Task: estimate the ωB97M-V//ωB97X-D3(BJ) result for gaseous VCl3(NiPr2) (name: trichloro(diisopropylamido)vanadium) (remark: spin-contaminated; the ion is at best metastable).
Answer: ΔE_relax (cation, neutral geometry → cation geometry) -0.27 eV

Task: estimate the HSE06 result for chlorine substituting for oxygen in amorphous indium gallium oxide with In:Ga = 1:5 (O site, d(Ga–O) = 1.87, 1.91, 1.92 Å in the defect-free cell) (remark: a learned potential made the glass; not checked against measurements; one site in one model; includes a lasting rearrangement of the glass).
Answer: Fermi level, counted upwards from the conduction band minimum, at which the ion takes two electrons and parts into a neutral O vacancy and a distant ion (charge +1) 0.29 eV

Task: estimate the harmonic transition-state theory on rev-vdW-DF2 result for the reaction HfCpCl2* → HfCpCl* + Cl* on Si-terminated HfSi(210) (axes b < c < a) (remark: this method missed its lab check on barriers; a lower minimum than the products' lies just after the saddle).
Answer: log10 of the reverse reaction rate per site in s⁻¹ at unit coverages and 300 °C 10.6

Task: estimate the RPBE//r2SCAN+rVV10 result for the etch step Br2(g) → Br (on 1 Al) + Br (on 1 O), with the surface's O-Al formed (Br2 breaking its Br-Br bond) on clean alpha-Al₂O₃ (0001) (simulation box with 1.37 nm² in-plane area) (remark: not checked against measurements).
Answer: adsorption energy of the pre-reaction complex (negative if exothermic) -0.28 eV and energy change on forming the product from the separated reactants 0.25 eV

Q: What does r2SCAN give for an O atom (bonded to 4 In; to 3 In without the defect; 3.74 Å from the defect) at interstitial H (charge -1; as a hydroxyl; nearest metals In at 2.6 Å, In at 2.7 Å, In at 2.9 Å, In at 3.2 Å and In at 3.2 Å) in amorphous form of In₂O₃ (remark: such values missed their lab check; a learned potential made the glass; metals trap two of the electrons, and in HSE06 such forms are almost never as stable as charge +1; includes a lasting rearrangement of the glass)?
A: The oxygen-17 quadrupolar coupling C_Q is 4.07 MHz and the quadrupolar asymmetry parameter ηQ is 0.28.

Task: estimate the ωB97M-V/SMD//B3LYP-D4 result for the aqueous oxidation of the Ge-Si bond of GeH2(OH)-SiH3 (a cluster model of SiGe) by ClO⁻ (3 further explicit waters, etchant at 1 mol/L, multistep oxidation) (remark: this method missed its lab check; the change with temperature is unreliable; only the oxidant's O transfer was searched, and its Cl transfer may be much faster; ωB97M-V's barriers for Ge and SiGe are far above those from measured etch rates).
Answer: Δ‡G at 80 °C (greatest increase from the reactants or any preceding local minimum) 56.3 kJ/mol and log10 of the per-bond transition state theory rate in s⁻¹ at 80 °C in 1 M etchant 4.5

Task: estimate the HSE06 ΔSCF on r2SCAN geometries result for a Si-on-Al substitution next to a Ge-on-Al substitution (Si_Al–Ge_Al) in wurtzite AlN (No. 186) (charge 0, atom: Si with 4 N at 1.70 to 1.80 Å, part of the defect) (remark: such values missed their lab check; the frozen core may make Si's shifts 10 to 20% too large).
Answer: ΔEB(Si 2p) relative to Si_Al (q = +1) -0.84 eV

Q: What does rev-vdW-DF2 give for Sc in place of one Si atom 2.1 Å below the Ru/Si-terminated CsCl-type RuSi(110) surface (remark: this method missed its lab check on pure metals)?
A: The formation energy of substitutional Sc on the Si site (referenced to the elemental solids) is -0.73 eV and the segregation energy relative to the equivalent site 4.2 Å below the surface (negative if this site is favored) is 0.13 eV.

Q: What does harmonic transition-state theory on rev-vdW-DF2 give for the reaction Ni(tmeda)Cl2* → Ni(CH3N(CH2)CH2CH2N(CH3)CH3)Cl2* + H* on Al/Ni-terminated NiAl(110) precovered with 7.3 CH3 per nm² (1.64 nm² cell, tmeda: tetramethylethylenediamine) (remark: this method missed its lab check on clean surfaces' barriers; any barrier to entering the layer is left out; may be too fast, as any rise to the separated fragments isn't counted; further bonds break past the saddle)?
A: The log10 γ (reaction probability per gas-phase collision with the surface, no blocking by the layer, 300 °C) is -4.5.

Task: estimate the r2SCAN+rVV10//rev-vdW-DF2 result for the reaction H2* → 2 H* on Ru(0001) precovered with 3.1 Me-amd per nm² (1.59 nm² cell, Me-amd: N,N'-dimethylacetamidinate) (remark: the same calculation in rev-vdW-DF2 missed its lab check on clean surfaces' barriers; an adsorbed state may be short-lived; no saddle was found on the path).
Answer: Ea along the proposed path (from the adsorbed reactant) 0.04 eV

Q: What does r2SCAN-D4//ωB97X-D3(BJ) give for the gas-phase addition MoO2(acac)2 + SiH2Cl2 → MoO(SiH2ClO)(acac)2Cl (acac: acetylacetonate) (remark: not checked against measurements; part of the path wasn't followed, so the barrier may be higher)?
A: The enthalpy of the singlet transition state relative to the separated reactants at 298 K is 32.6 kJ/mol.

Q: What does r2SCAN molecular dynamics give for one impact of a neutral 50 eV Ar atom on amorphous SiO2 with 4.1 Si-CH3 per nm² (incident along the normal, on a line that passes 0.98 Å from H 1.2 Å above the top and 1.54 Å from H 1.4 Å above the top, slab at 0 K) (remark: the total energy wasn't well conserved; the slab is thin for this impact; one trajectory, not a mean; a learned potential made the glass)?
A: The kinetic energy of all atoms neither sputtered nor reflected at the end of the run (342 fs) is 14.12 eV, the ΔE_pot(t_end = 342 fs) is 12.90 eV and the cumulative energy removed by heat-bath damping at the end of the run (t = 342 fs) is 21.54 eV.

Task: estimate the r2SCAN+rVV10 result for wurtzite ZnO with Ti on 4.17% of the cation sites and compensating vacancies on 4.17% of the cation sites (stress-free, one quasi-random Zn44Ti2O48 cell, uniform polarization reversal through the layered hexagonal structure).
Answer: mean anion displacement between the two polarization states, relative to the cations 1.231 Å and effective anion charge averaged over the switching path -2.00 e

Task: estimate the HSE06 on r2SCAN geometries result for an In atom (bonded to 5 O at 2.13 to 2.18 Å) in non-crystalline In-Zn oxide of metal composition In:Zn = 1:5 (undefected host, quenched structure no. 4) (remark: such values missed their lab check, which had only other elements; a learned potential made the glass).
Answer: ¹¹⁵In NMR quadrupolar coupling parameter C_Q 166 MHz

Task: estimate the r2SCAN result for Ca on Zr's site next to N on O's site in monoclinic ZrO2 (P21/c) (charge +3, at a 3-fold site of O, C1 symmetry, local vibrational mode: the 3rd highest of 3) (remark: the structure may be metastable in r2SCAN).
Answer: fraction of the mode's kinetic energy on one O atom 1.24 Å from the defect N atom 0.43, fraction of the mode's kinetic energy on one O atom 1.28 Å from the defect N atom 0.42 and kinetic energy distribution (KED) fraction for the N atom in the defect 0.14

Task: estimate the HSE06 result for F on O's site next to Mg on Ti's site in anatase TiO2 (I41/amd) (charge 0, spin 1/2, about C2v symmetry, nucleus: O with 2 Ti at 2.07 Å and 1 Mg at 2.17 Å, with the most spin) (remark: this charge is never the stable one).
Answer: oxygen-17 hyperfine interaction tensor eigenvalue closest to zero 80.9 MHz, principal component of A(¹⁷O) with the second-largest magnitude 82.9 MHz, largest-magnitude principal value of the ¹⁷O hyperfine tensor -310 MHz and core correction A1c to the ¹⁷O Fermi-contact hyperfine coupling 112 MHz

Task: estimate the PW6B95-D3(BJ)//ωB97X-D3(BJ) result for the gas-phase protolysis SiH(N(CH3)2)3 + HBr → SiBr(N(CH3)2)3 + H2.
Answer: ΔrH(298 K) -105.3 kJ/mol

Q: What does ωB97M-V//ωB97X-D3(BJ) give for the gas-phase dissociative ionization e⁻ + BCl2(SMe) → BCl2 + SMe⁺ (rearranged) + 2 e⁻ (remark: not checked against measurements)?
A: The thermochemical threshold at 0 K is 12.35 eV.

Q: What does HSE06 give for chlorine substituting for oxygen in amorphous gallium zinc oxide with Ga:Zn = 1:2 (remark: a learned potential made the glass; not checked against measurements; some of its traps are shallow in r2SCAN, and may ionise in a larger cell)?
A: The site-to-site variation (standard deviation) of the +1/-1 defect level is 0.25 eV.

Q: What does r2SCAN give for an extra Mg atom in amorphous SrTiO3 (charge +2, mean over cells' lowest sites) (remark: a learned potential made the glass)?
A: The Bader effective charge of Mg, positive for electron loss is 1.73 e and the net spin magnetization is 0.0 μB.

Q: What does PW6B95-D3(BJ)//ωB97X-D3(BJ) give for the reactant complex of the gas-phase reaction MoH2Cp2 + Si(CH3)(OSiH3)3 → MoH2(CH3)Cp + Si(OSiH3)3(cyclo[CHCHCHCHCH]) (singlet; second reactant: a molecular model of a methyl; surface modeled: a low-k organosilicate) (remark: not checked against measurements)?
A: The H − H(separated reactants) at 298 K is -30.4 kJ/mol.

Task: estimate the DD-r2SCAN + one-dimensional multiphonon theory with HSE06 coupling result for N on O's site next to N on O's site in monoclinic HfO2 (P21/c) (on the O site with 4 Hf neighbours at a mean 2.20 Å and the O site with 4 Hf neighbours at a mean 2.20 Å, net spin 0 μB at charge 0 and 1 μB at charge -1, in a metastable form at charge 0) (remark: one charge is never the lowest (negative U); a lower electronic state was found; the carrier changes its orbital on the way; from an extrapolated curve; other routes probably dominate; such values missed their lab check badly, and real capture can be far faster).
Answer: direct nonradiative multiphonon electron capture cross section at T = 300 K, initial charge state 0 5.9e-19 cm²

Task: estimate the LAK on r2SCAN geometries result for an O atom (bonded to 2 Ga and 1 Zn; 2.78 Å from the defect) at an O vacancy holding one H (charge +1; as H on metal; the missing O was bonded to 1 Ga and 3 Zn; nearest metals Ga at 1.8 Å, Zn at 2.1 Å, Zn at 2.6 Å, Zn at 2.8 Å and Ga at 3.2 Å) in non-crystalline Ga-Zn oxide of metal composition Ga:Zn = 1:5 (remark: such values missed their lab check; a learned potential made the glass).
Answer: oxygen-17 quadrupolar coupling C_Q 5.24 MHz

Q: What does HSE06 give for the H interstitial next to a S-on-N substitution (Hᵢ–S_N) in wurtzite GaN (No. 186) (spin state with total moment 1 μB for defect charge +1 and 0 μB for defect charge 0, metastable form of the defect at charge +1) (remark: one charge is never the lowest (negative U); the pair isn't bound at some charges; such energies were too low in their lab check)?
A: The classical (Franck-Condon) emission energy for radiative electron capture at charge +1 is 0.84 eV, the vertical optical transition energy for electron ionization at q = 0 is 2.72 eV, the vertical PL energy, valence band hole captured by the defect at q = 0 is 0.50 eV and the vertical hole photoionization energy of the defect in charge state +1 is 2.37 eV.

Q: What does HISS give for C on O's site near the interface of amorphous HfO2 on amorphous In3GaZn2O8 (2.5 Å into the amorphous In3GaZn2O8 from interface 1) (remark: one site in one model; the glass itself may hold the carrier; includes a wider rearrangement of the stack; its depth differs with its charge; the same calculation in HSE06 missed its lab check)?
A: The Et − Ev (+6/+4), a-In₃GaZn₂O₈ is 3.09 eV and the Et − Ev (+4/+2), a-In₃GaZn₂O₈ is 3.09 eV.

Q: What does HSE06+D3(BJ) give for an O vacancy with added H near the interface of amorphous SiO2 on monolayer MoS2 (1.8 Å into the amorphous SiO2 from interface 1) (remark: one site in one model; one charge is only metastable; the passivant doesn't stay bonded at the defect; includes a wider rearrangement of the stack; an unsure charge correction; this method missed its lab check)?
A: The thermodynamic charge transition level ε(+3/+1) relative to the valence band maximum of monolayer MoS₂ is -0.56 eV.

Task: estimate the r2SCAN result for a Ga dangling bond with three N back-bonds plus an added O atom near the interface between Al₂O₃ and Al₀.₂₅Ga₀.₇₅N(0001) (0.8 Å from the Al₂O₃/Ga-face Al₀.₂₅Ga₀.₇₅N(0001) interface (interface 1), on the Al₀.₂₅Ga₀.₇₅N side) (remark: one site in one model; the site was built around H, so may be tight; a lower structure may be missing; the passivant also bonds to other atoms; not checked against measurements).
Answer: ΔE(passivation) with O₂ molecules as the source or sink of atoms, for εF at midgap in Al₀.₂₅Ga₀.₇₅N (negative values exothermic) -1.68 eV and passivation reaction energy (negative if exothermic) from H2O, releasing H2 (Fermi level at mid-gap of Al0.25Ga0.75N) 0.81 eV

Task: estimate the r2SCAN + one-dimensional multiphonon theory with HSE06 coupling result for a Ru-on-Sn substitution (Ru_Sn) in tetragonal rutile SnO₂ (total spin moment of 3 μB in the +1 charge state and 2 μB in the 0 charge state) (remark: other routes probably dominate; such values missed their lab check badly, and real capture can be far faster).
Answer: direct nonradiative multiphonon electron capture cross section at T = 300 K, initial charge state +1 5.8e-16 cm²

Q: What does TASK on r2SCAN geometries give for Al-doped InSb (F-43m, 4.5×10²⁰ cm⁻³, 3.12% of In sites substituted) (neutral dopant repeated periodically, cell clamped at the dopant-free r2SCAN+rVV10 lattice, SO coupling ignored) (remark: not checked against measurements)?
A: The cell volume times rms matrix element of the dopant potential between conduction states separated by 0.83 Å⁻¹ and lying 0.74 eV from the band edge is 32 eV Å³.

Q: What does r2SCAN-D4//ωB97X-D3(BJ) give for the gas-phase protolysis SiH3N(CH3)2 + CH3SH → SiH2(N(CH3)2)(SCH3) + H2 (remark: the same calculation in ωB97M-V missed its lab check on activation energies)?
A: The enthalpy of the singlet transition state relative to the separated reactants at 298 K is 129.8 kJ/mol.

Q: What does r2SCAN+rVV10 give for a single Cr adatom on monolayer 1T-HfS2 (remark: this method missed its lab check on metal adatoms; may depend on the cell and k-mesh)?
A: The ΔE_ads from the free atom (negative = exothermic) is -2.424 eV.

Task: estimate the B3LYP-D4/C-PCM result for the third intermediate in the aqueous cleavage of the Ge-O bond of Ge(GeH3)(OH)2-OGeH3 (a cluster model of germanium's native oxide) by HF (3 further explicit waters, etchant at 1 mol/L, associative path; at this point: adduct).
Answer: d(Ge–O) for the bond to the leaving group 2.085 Å, Ge–F bond distance (new bond) 1.891 Å and angle between the newly formed bond and the leaving-group bond 173 °